Compound & Space group & System & Functional & Remark & Result \\
\hline
Al8SbAs7 & F-43m, no. 216 & substitutional H on the As site, ordered-alloy host, Wyckoff position 24g, coordinated by 4 Al atoms (mean bond length 2.47 Å) & r2SCAN with HSE06 band edges & such peaks were too low in GaN & photoluminescence peak energy for radiative recombination of a conduction-band electron with the defect in charge state +2 0.49 eV \\
w-AlN & - & substitutional Tc on the Al site, charge -1, spin 5/2, about C3v symmetry, nucleus: N with 3 Al at 1.83 to 1.84 Å and 1 Tc at 2.15 Å, 2.15 Å from the atom with the most spin, mean of 3 alike & PBEsol on HSE06 geometries & - & isotropic part of the nitrogen-14 hyperfine tensor 1.62 MHz; axial part b of the ¹⁴N hyperfine interaction (A∥ = a_iso + 2b) -0.15 MHz; CQ(¹⁴N) 0.45 MHz; spin density integrated over the atom's Voronoi cell 0.211 electrons \\
amorphous In-Ga-Zn oxide (In:Ga:Zn = 3:1:2) & - & O atom (of those within 4 Å) whose 1s level changes most at an O vacancy holding one H (charge -1; with two electrons trapped on metals) & HSE06 on r2SCAN geometries & such values missed their lab check; a learned potential made the glass; most sites may ionize in a larger cell; some sites aren't minima in HSE06; some sites include a lasting rearrangement of the glass; most sites are probably less stable than at charge +1 & mean absolute nuclear quadrupole coupling constant C_Q of oxygen-17 across the 3 sites bonded to 2 indium and 1 zinc neighbours 5.12 MHz \\
Ca dopant on the Zn sublattice at the (21-30)-plane 180° domain wall in wurtzite ZnO & - & stepped IDB* (a kink each 2½ cells), propagating through movement of those kinks, net defect charge 0, one defect in each 89 Å² of wall & r2SCAN on r2SCAN+rVV10 geometries & not checked against measurements & trapping energy of the defect at the domain wall, positive if attractive 0.090 eV; unsigned energy difference of the defect between the two domains 0.000 eV \\
bare Ir(111) & - & ordered monolayer of the phosphonic acid C11H26NO3P (R-PO(OH)2 → RPO3H* + ½ H2, R = 11-aminoundecyl), 3.93 molecules per nm², 1 per cell & r2SCAN+rVV10 on rev-vdW-DF2 geometries & this kind of calculation missed its lab check; such changes were mostly too negative & coating-induced work function change -3.06 eV \\
reaction Ru(EtCp)2* + O* → Ru(EtCp)* + cyclo[C(CH2CH3)(O)CHCHCHCH]* on Ru(0001) precovered with 7.5 O per nm² & - & 1.59 nm² surface supercell & rev-vdW-DF2 & this method missed its lab check on clean surfaces' barriers; the path may rise further; only an estimate, as no saddle converged & energy barrier measured from the isolated adsorbed reactants 1.45 eV \\
cubic ZnSe & - & Pd interstitial & r2SCAN with HSE06 band edges & a lower state may be missing; a further charge may be stable & lowest stable charge state q 0.00 e \\
HfZrO4 & Pc & C on O's site next to Y on Hf's site, polar orthorhombic phase, Hf and Zr in alternate (001) planes, charge 0, spin 1/2, on the O site with 2 Hf and 2 Zr at a mean 2.19 Å, about C1 symmetry, nucleus: O with 2 Zr at 2.10 to 2.17 Å, 1 Hf at 2.18 Å and 1 Y at 2.23 Å, 2.89 Å from the atom with the most spin & HSE06 hybrid DFT & this charge is never the stable one & ¹⁷O principal hyperfine coupling constant (smallest in magnitude) -3.79 MHz; principal component of A(¹⁷O) with the second-largest magnitude -3.88 MHz; oxygen-17 hyperfine interaction tensor eigenvalue farthest from zero -10.3 MHz; core spin-polarisation contribution to A_iso(¹⁷O) 1.47 MHz \\
reaction Cu(dmap)* → Cu(CH3N(CH3)CH2C(CH3)O)* + H* on Al/Cu-terminated θ-CuAl2(101) & - & dmap: 1-dimethylamino-2-propoxide & harmonic transition-state theory on rev-vdW-DF2 & this method missed its lab check on barriers; the barrier may be too low, as DFT didn't follow the whole path & log10 k_fwd (s⁻¹) at 200 °C -2.7; log10 k_fwd (s⁻¹) at 300 °C 0.2; log10 k_fwd (s⁻¹) at 400 °C 2.3; log10 of the reverse rate coefficient in s⁻¹ per surface site at 300 °C, for unit coverages of the reacting species 6.1 \\
α-cristobalite SiO2(101) with 4.9 single silanols per nm² & - & etch step (*O)3SiBr + HF(g) → (*O)3SiF + HBr(g) (HF replacing Br), 1.63 nm² cell & HSE06-D3(BJ)//r2SCAN+rVV10 with a CCSD(T) cluster correction & not checked against measurements & adsorption energy E_ads before reaction (negative = exothermic) -0.56 eV \\
the gas-phase protolysis VOCl3 + HCOOH → VO(HCOO)Cl2 + HCl & - & - & transition-state theory with Eckart tunneling on ωB97M-V//ωB97X-D3(BJ) & this method missed its lab check on rates & log₁₀ of the rate coefficient in cm³ molecule⁻¹ s⁻¹ at 100 °C in the high-pressure limit -19.1; log₁₀ of the rate coefficient in cm³ molecule⁻¹ s⁻¹ at 200 °C in the high-pressure limit -18.1; log₁₀ of the rate coefficient in cm³ molecule⁻¹ s⁻¹ at 300 °C in the high-pressure limit -17.4; log₁₀ of the rate coefficient in cm³ molecule⁻¹ s⁻¹ at 400 °C in the high-pressure limit -16.9 \\
amorphous In-Zn oxide (In:Zn = 1:5) & - & O atom (bonded to 4 Zn; 3.84 Å from the defect) at interstitial H (charge +1; as a hydroxyl; nearest metals Zn at 2.2 Å, Zn at 2.4 Å, Zn at 2.6 Å, Zn at 2.7 Å and In at 2.8 Å) & LAK on r2SCAN geometries & such values missed their lab check; a learned potential made the glass & C_Q(¹⁷O) -3.02 MHz \\
Si-rich a-SiN:H (13% H) containing one added Ag atom & - & q = 0, average of the lowest-energy sites of the cells & DD-PBE0 on r2SCAN geometries & not checked against measurements; the glass is a bond-switching model; the guest binds to a flaw of the glass in some cells & solution energy relative to a free silver atom -0.20 eV \\
gas-phase ion-pair formation e⁻ + Co(C2Me2)(CO)2(NO) → Co(C2Me2)(CO)2⁺ + NO⁻ + e⁻ & - & C2Me2: 2-butyne & r2SCAN-D4//ωB97X-D3(BJ) & not checked against measurements & thermodynamic threshold (T = 0 K) 8.71 eV \\
near-interface Si dangling bond backed by three Si, SiO2 on Si(001), model 3 & - & 0.8 Å into the Si from interface 2, total charge 0, reaction: Si• + H2O → Si-OH + H & LC-ωPBE & one path at one site in one model; the bonds that change differ from those named; the released atom ends up bonded, not free; not checked against measurements & ETS relative to neutral DB + H2O(g) 1.28 eV \\
beta-Si3N4 & - & Si-on-N antisite defect complexed with substitutional Mg on the Si site, N site surrounded by 3 Si atoms averaging 1.73 Å away, m_tot(q = +1) = 0 μB, m_tot(q = 0) = 1 μB & HSE06 hybrid DFT & such values missed their lab check & emission linewidth at 0 K for electron capture by the +1 charge state 0.54 eV; spectral width of the emission at T = 0 K (h⁺ capture, initial q = 0) 0.53 eV \\
single N adatom on clean NiSi(010) (Pnma setting with b as the shortest axis) & - & - & r2SCAN+rVV10 & this method missed its lab check on barriers; a lower route may have been missed; probably depends on the cell's size; the thin slab distorts; the surface is metastable, as it has a lower form & hopping barrier in the direction with the second-lowest diffusion barrier 2.325 eV \\
an extra W atom in amorphous SiO2 & - & charge +2, Fermi level at mid-gap, mean over cells' lowest sites & r2SCAN meta-GGA & not checked against measurements; a learned potential made the glass & insertion energy relative to bulk W 6.92 eV; solution energy relative to a free tungsten atom -1.01 eV \\
vacancy-compensated Ho-doped Pca2₁ HfO2, Ho on 6.25% of cation sites and vacancies on 1.56% of O sites & - & zero stress, one Hf30Ho2O63 special quasirandom structure (SQS) & r2SCAN+rVV10 & not checked against measurements & lattice constant a 5.245 Å; b 5.033 Å; c-axis lattice parameter 5.072 Å \\
gas-phase formation of WO(CH3)F3 and Ga(CH3)2F from WOF4 and Ga(CH3)3 via ligand exchange & - & - & PBE0-D3(BJ)//ωB97X-D3(BJ) & not checked against measurements & reaction enthalpy ΔHr (298 K) 5.2 kJ mol⁻¹ \\
TiC & Fm-3m, no. 225 & I hopping between interstitial positions, in its equilibrium configuration I kicks out a host C atom and occupies its site & RPBE on rescaled r2SCAN geometries & not checked against measurements; the small cell strains the interstitial, raising its energy; the small cell strains the saddle, raising its energy; a lower path may have been missed & 3D migration energy barrier Em without zero-point correction 4.95 eV; 3D diffusion barrier with r2SCAN zero-point correction 4.94 eV \\
wurtzite-type Zn0.67Mg0.33O(0001) capacitor with Al-terminated RhAl(001) electrodes at zero bias & - & 8 cation monolayers, ordered supercell with zigzag chains of the less abundant cation, CsCl-type RhAl strained to match the film in-plane, single-domain & r2SCAN+rVV10 & this method missed its lab check; the electrode is strained by up to 5.8%; an interface reacted; a band edge is near the Fermi level in r2SCAN+rVV10, so carriers may spill into the film; includes any change in the interface's bonding & change in electron barrier height on polarisation reversal (pointing away from the electrode minus towards it) -0.60 eV; effective interfacial screening length -0.031 Å \\
bare tetragonal SrTiO3(001), SrO-ended & - & ordered monolayer of the phosphonic acid C4H11O3P (R-PO(OH)2 → RPO3H* + H*, R = butyl, H* on a surface anion), 2.2 molecules per nm², 2 per cell & rev-vdW-DF2 & this kind of calculation missed its lab check; such changes were mostly too negative; protons moved, so the layer isn't quite the equation's product; includes a rearrangement of the surface & surface-dipole contribution to the work function change on coating (vacuum-level step, no band bending) 1.87 eV \\
amorphous ternary oxide containing gallium and zinc in a mole ratio of 1 to 1 & - & O atom (of those within 4 Å) whose 1s level changes most at an O vacancy (charge 0) & HSE06 on r2SCAN geometries & such values missed their lab check; a learned potential made the glass; some sites include a lasting rearrangement of the glass & ¹⁷O NMR quadrupolar coupling magnitude abs(C_Q), averaged over 32 sites 4.37 MHz; smallest absolute ¹⁷O quadrupole coupling constant C_Q among 32 sites 1.39 MHz; maximum magnitude of the ¹⁷O quadrupolar coupling constant C_Q over 32 sites 6.54 MHz; site-to-site variation in the absolute ¹⁷O quadrupole coupling constant C_Q (1σ, 32 sites) 1.50 MHz; mean absolute nuclear quadrupole coupling constant C_Q of oxygen-17 across the 10 sites bonded to 2 gallium and 1 zinc neighbours 5.24 MHz; mean absolute nuclear quadrupole coupling constant C_Q of oxygen-17 across the 6 sites bonded to 2 gallium and 2 zinc neighbours 2.40 MHz \\
the reaction Al(Me-amd)(C2H5)2* → Al(C2H5)2* + Me-amd* on Al/Ru-terminated RuAl(110) & - & Me-amd: N,N'-dimethylacetamidinate & optB88-vdW//rev-vdW-DF2 & this method puts whole depositions too far uphill & reaction energy relative to isolated adsorbed species, without coadsorbate interactions 0.02 eV \\
lone Nb adatom at a step of Mo(110) whose edge runs along a close-packed row & - & - & RPBE & the same calculation in r2SCAN+rVV10 missed its lab check on metal adatoms & step-foot adsorption energy, E_ads = E(slab+atom) − E(slab) − E(atom) -6.372 eV \\
reaction Rh(acac)(cod)(g) → Rh(s) + Hacac(g) + 4 C2H2(g) + 3/2 H2(g) & - & Hacac: acetylacetone (enol), acac: acetylacetonate, cod: 1,5-cyclooctadiene & ωB97M(2) with measured sublimation enthalpies & the same calculation in ωB97M-V missed its lab check & reaction enthalpy ΔH at T = 298 K 8.80 eV \\
Al3Hf & I4/mmm, no. 139 & Hf-site vacancy complexed with the O interstitial, TiAl3 prototype, Pearson symbol tI8 & GGA-PBEsol & not checked against measurements & relative formation energy of O (most stable site = 0) under extreme Al-rich conditions, at which a native defect forms at no energy cost 0.00 eV; relative formation energy of O (most stable site = 0) under extreme Hf-rich conditions, at which a native defect forms at no energy cost 1.64 eV; relative formation energy of O (most stable site = 0) at chemical potentials midway between the two limits 0.53 eV \\
the reaction AlH2(N(CH3)2)* → AlH(N(CH3)2)* + H* on Al-terminated Ni2Al3(10-11) & - & - & r2SCAN+rVV10//rev-vdW-DF2 & the same calculation in rev-vdW-DF2 missed its lab check & activation barrier relative to the adsorbed reactant 0.55 eV; saddle-point energy with respect to the gaseous reactant -2.31 eV \\
pristine Si(001)(2×1) & - & band of the antisymmetric Si-H stretch of SiH2 bonded to Cl and Ge (one mode per cell) at the reacting site after the step SiH3Cl(g) → SiH2Cl* + H* (at neighbouring atoms of two dimers in one row (bare Si and bare Ge)), 2.4 nm² supercell & rev-vdW-DF2 & the product may have lower forms & harmonic frequency 2154 1/cm \\
gas-phase protolytic release of MeCpH from (MeCp)Rh(chd) by CH3CH2OH, leaving Rh(CH3CH2O)(chd) & - & MeCpH: 1-methylcyclopentadiene, chd: 1,3-cyclohexadiene & transition-state theory with Eckart tunneling on PBE0-D3(BJ)//ωB97X-D3(BJ) & the same calculation in ωB97M-V missed its lab check on rates & log₁₀ of the rate coefficient in cm³ molecule⁻¹ s⁻¹ at 100 °C in the high-pressure limit -32.7; log₁₀ of the rate coefficient in cm³ molecule⁻¹ s⁻¹ at 200 °C in the high-pressure limit -28.8; log₁₀ of the rate coefficient in cm³ molecule⁻¹ s⁻¹ at 300 °C in the high-pressure limit -26.4; log₁₀ of the rate coefficient in cm³ molecule⁻¹ s⁻¹ at 400 °C in the high-pressure limit -24.7 \\
orthorhombic antipolar Hf0.5Zr0.5O2 (space group No. 61, Pbca) containing barium on 3.12% of its cation sites and charge-balancing oxygen vacancies on 1.56% of its O sites & - & epitaxially strained to the (001) plane of the polar phase at 0% biaxial strain, in its own lowest-energy orientation, single Zr16Hf15BaO63 SQS & HSE06 on r2SCAN+rVV10 geometries & not checked against measurements & calculated band gap (counting any defect levels) 5.52 eV \\